Task: estimate the ωB97X-D3(BJ) result for the insertion channel of the gas-phase SiF$_2$ + AlH(CH$_3$)$_2$ reaction leading to Al(SiHF$_2$)(CH$_3$)$_2$.
Answer: Hirshfeld atomic charge q(Al) in the product 0.52 e and Hirshfeld atomic charge q(Si) in the product 0.33 e